Calculations on a free-standing (100) slab of polar orthorhombic (Pca21) HfO2 with 6 cation layers (bulk P along [001], NH3 surface density of 2 per 25 Å² on each of the two faces) with one-shot HSE06 on r²SCAN+rVV10 orbitals and geometries (remark: not checked against measurements; it may have no barrier to the lower form; sensitive to the arrangement of H; only metastable; the k-mesh can miss a band edge) yield a mean electron affinity χ of the two faces, referenced to the bulk conduction band minimum of -0.76 eV.

Calculations on a freestanding (011)-oriented monoclinic ZrO2 (P21/c) thin film with a thickness of 6 cation layers (without adsorbed species) with r²SCAN+rVV10 (remark: not checked against measurements; the k-mesh can miss a band edge) yield a mean electron affinity χ of the two faces, referenced to the bulk conduction band minimum of 2.13 eV.

Calculations on a free-standing (110) slab of polar orthorhombic (Pca21) Hf0.5Zr0.5O2 with 8 cation layers (spontaneous polarization along c, Hf/Zr/Hf/Zr plane sequence, top and bottom surfaces each with 3 HF added per 37 Å²) with r²SCAN+rVV10 (remark: not checked against measurements; sensitive to the arrangement of H; the k-mesh can miss a band edge) yield a mean electron affinity χ of the two faces, referenced to the bulk conduction band minimum of 3.32 eV.